| Crystal | Space group | System | Theory | Remark | Result | observed |
|---|---|---|---|---|---|---|
| Ca$_2$ZnGa$_6$ | C2/m, No. 12 | - | PBEsol | - | calculated energy band gap 0.00 eV | - |
| Y$_6$C$_3$Se$_2$ | C2/m, No. 12 | neutral vacant selenium site, calculated in a cell of 33 atoms | PBEsol | - | N(E) within ~0.4 eV of E$_F$ 0.491 states/eV per atom | - |
| beta-TaNO | - | phosphorus atom occupying a nitrogen lattice site, 4.17% P doping | HSE06 | - | calculated widest gap in the density of states around E$_F$ 2.291 eV; calculated HOMO-LUMO gap 2.291 eV | undoped TaNO (P21/c): band gap = 2.5 eV (approximate value) |
| Y$_6$C$_2$PS$_3$ | C2/m, No. 12 | (010) facet, 11.3 Å thick film | PBEsol | - | N(E) within ~0.2 eV of E$_F$ 0.372 states/eV per atom | - |
| NaC | Immm, No. 71 | magnesium atom occupying a sodium lattice site, on 1 of 16 sublattice sites | r2SCAN+D3(BJ)-ATM | doubtful | total spin magnetic moment of the cell 0.107 μB; maximum spin magnetic moment on a single atom 0.002 μB | - |
| Pd$_4$Ni$_2$Ge$_2$Si | Amm2, No. 38 | (010) facet, 21.7 Å thick film | PET-OMat-S (machine-learned potential) | - | γ$_{surf}$ 1.41 J/m2 | - |
| In$_6$P$_2$AsSb$_3$ | Pmm2, No. 25 | lead atom occupying an indium lattice site (site 6 of 6), on 1 of 12 sublattice sites | PBEsol | - | substitutional energy 1.03 eV | - |
| Ba$_2$Au$_3$Zn$_4$Al | P$\bar{4}$m2, No. 115 | neutral vacant aluminum site, relative to the pure elements, supercell of 40 atoms | PBEsol | - | defect formation energy 0.98 eV | - |
| WCr$_3$ | - | (110)-oriented film, approx. thickness 8 Å, Mo instead of the outermost Cr | HSE06 | - | N(E) within ~0.2 eV of E$_F$ 0.623 states/eV per atom | - |
| Nb$_2$Co$_7$ | - | (001)-oriented film, approx. thickness 12 Å, Ni instead of the outermost Co | HSE06 | - | N(E) within ~0.2 eV of E$_F$ 0.440 states/eV per atom; spin polarization near the Fermi level -2.32 %; maximum spin magnetic moment on a single atom 1.961 μB | - |
| ordered Mg$_{0.5}$Cd$_{0.5}$S$_{0.5}$Se$_{0.5}$ | Pmn2$_1$, No. 31 | (100) facet, 10.4 Å thick film | HSE06 | - | mean nearest-neighbour distance 2.475 Å; geometric slab thickness excluding atomic radii 8.964 Å; smallest interatomic separation 2.362 Å | - |
| Zr$_3$TaS$_8$ | R$\bar{3}$m, No. 166 | two-dimensional structure, 2-layer slab | PBEsol | - | workfunction 5.45 eV | - |
| La$_2$Rh$_3$Zn | P6$_3$/mmc, No. 194 | (10$\bar{1}$0) facet, 4.8 Å thick film | r2SCAN+SOC | doubtful: it includes the strain energy of another functional's geometry | γ$_{surf}$ 1.28 J/m2 | - |
| Sr$_2$YAgSe$_4$ | P2/m, No. 10 | - | HSE06 | - | mean atomic volume 27.3 Å³ per atom | - |
| alpha-MoO3 | Pnma | - | r2SCAN | - | calculated widest gap in the density of states around E$_F$ 2.323 eV; calculated HOMO-LUMO gap 2.323 eV | optical gap = 3.05 eV (approximate) |
| Y$_5$PdIn$_4$ | P4/mmm, No. 123 | - | PET-OMAD-S (machine-learned potential) | - | mean atomic volume 24.5 Å³ per atom | - |
| V3Ag2 | I4/mmm | (110) surface, 4.2 Å film | PBEsol | - | γ$_{surf}$ 1.87 J/m2 | - |
| YScAsTe | R3m | (11-20) surface, 8.0 Å film | SevenNet-0 (machine-learned potential) | - | γ$_{surf}$ 0.74 J/m2 | - |
| U2RuC2 | I4/mmm | (001) surface, 6.2 Å film | LDA | - | N(E) within ~0.2 eV of E$_F$ 1.542 states/eV per atom; spin polarization near the Fermi level 38.92 %; maximum spin magnetic moment on a single atom 0.625 μB | - |
| B1 CdO | - | (001) facet, 11.8 Å thick film | PBEsol | - | γ$_{surf}$ 0.68 J/m2 | CdO (Fm-3m): mean surface energy = 0.5 J/m² (rough surface enthalpy from heat of dissolution of powder, heat of solution calorimetry) |
| ε-FeSi | P213 | Zn substituting for Si, 1 in 16 | r2SCAN+rVV10 | doubtful: the cells may be in different spin or electronic states, so their differences needn't come from the stated change | substitutional energy 1.17 eV | - |
| Hf1 S2 Se2 Ta1 | P3m1 | neutral sulfur on the selenium site (SSe) (next to 3 Hf), 24-atom host supercell, chemical potentials taken from the elemental phases | mBEEF | doubtful: it includes the strain energy of another functional's geometry | defect formation energy -0.60 eV | - |
| Hf$_4$TiMoSi$_4$ | P4/m, No. 83 | - | PET-OMat-S (machine-learned potential) | - | elastic stiffness c44 128.5 GPa; highest Γ-point phonon frequency of the simulation cell 447.0 cm^-1; ΔE$_{mix}$ vs. P4/m Hf$_5$MoSi$_4$ and P4/m Ti$_5$MoSi$_4$ -17.69 meV atom⁻¹; ν$_{VRH}$ 0.225; speed of sound (longitudinal, polycrystalline) 5.633 km/s; v$_t$ (polycrystal) 3.354 km/s | - |
| Mg$_3$In$_2$Ga$_3$ | C2/m, No. 12 | - | WC | - | N(E) within ~0.4 eV of E$_F$ 0.388 states/eV per atom | - |